First-principles data

tetragonal Na2HgSnTe4 (I-4) by r2SCAN+rVV10 => formation energy -0.5 eV per atom
rhombohedral Ti4N3 (R-3m) by OFR2 => formation energy -1.8 eV per atom
orthorhombic Mg32CrPt16Sn15 (Fmm2) by r2SCAN meta-GGA => formation energy -0.6 eV per atom
orthorhombic CaIrB (Cmce) by r2SCAN meta-GGA => formation energy -0.6 eV per atom
tetragonal Ag16PbMg7Ge8O32 (I-4) by r2SCAN meta-GGA => formation energy -1.4 eV per atom
trigonal NiVTe2 (P-3m1), without spin polarization by r2SCAN meta-GGA => formation energy -0.1 eV per atom
Ni3Ge4 (C2/m) by r2SCAN meta-GGA => formation energy -0.2 eV per atom
monoclinic Ba(ClO3)2·H2O (C2/c) by r2SCAN+rVV10 => formation energy -1.0 eV per atom [experiment: formation enthalpy = -0.9207 eV/atom (298.15 K)]
rhombohedral Na3SmCl6 (R3) by r2SCAN meta-GGA => formation energy -2.3 eV per atom
triclinic LiGeSbTe3 (P1) by r2SCANh => formation energy -0.4 eV per atom
sodalite-type Sr4Al6O12Se by HSE06 hybrid DFT => formation energy -3.1 eV per atom
tetragonal HfPdCu (P4/nmm) by r2SCAN meta-GGA => formation energy -0.5 eV per atom
Bi3AsS3 (P21/m) by r2SCAN meta-GGA => formation energy -0.3 eV per atom
tetragonal Sc3MgCo2 (P4/mmm) by r2SCAN meta-GGA => formation energy -0.3 eV per atom
orthorhombic BaCaSn2 (Amm2) by r2SCAN meta-GGA => formation energy -0.8 eV per atom
orthorhombic Cs2LiCl3 (Cmcm) by r2SCAN meta-GGA => formation energy -2.2 eV per atom
tetragonal Fe3Pt7 (P4/mmm) by r2SCAN meta-GGA => formation energy -0.3 eV per atom
cubic Pm2MgSe4 (Fd-3m) by r2SCAN+rVV10 => formation energy -1.9 eV per atom
orthorhombic HfSeI (Pmmn) by r2SCAN meta-GGA => formation energy -1.2 eV per atom
rhombohedral Y3InO6 (R-3) by r2SCAN meta-GGA => formation energy -3.4 eV per atom
triclinic MnPd72Si23 (P1) by DFT (PBEsol) => formation energy -0.6 eV per atom
triclinic Y6Bi17PdO36 (P1) by r2SCAN meta-GGA => formation energy -1.8 eV per atom
trigonal HgNi2Se3 (P-3m1) by r2SCAN+rVV10 => formation energy -0.4 eV per atom
Y3Sb2S (P-3m1) by r2SCAN meta-GGA => formation energy -1.6 eV per atom
tetragonal Mn3Co4Al (I4/mmm) by r2SCAN+rVV10 => formation energy -0.2 eV per atom
monoclinic Cs3GeSe3 (C2/m) by r2SCAN meta-GGA => formation energy -1.2 eV per atom
tetragonal CsTaN2 (I-42d) by r2SCAN+rVV10 => formation energy -1.2 eV per atom
orthorhombic AcNbO4 (Cmc2_1) by r2SCAN meta-GGA => formation energy -3.4 eV per atom
orthorhombic SrO3 (Aea2) by HSE06 hybrid DFT => formation energy -1.4 eV per atom
cubic Bi12GaO20 (I23) by r2SCAN meta-GGA => formation energy -1.3 eV per atom
SrCd2Cl6 (P-31m) by r2SCAN+rVV10 => formation energy -1.9 eV per atom
B19 TiPd (Pmma) by r2SCAN meta-GGA => formation energy -0.5 eV per atom